DFT results

Calculations on a Sr substitutional on La in Ca2Mg3La [P4/mmm] (1 in 4) with DFT (LDA) yield a DOS within ~0.4 eV of EF of 0.924 states/eV per atom. Calculations on Ca2CdI6 [P-31m] with MACE-MPA-0+D3(BJ) (machine-learned potential) yield a ΔEf of -1.61 eV/atom.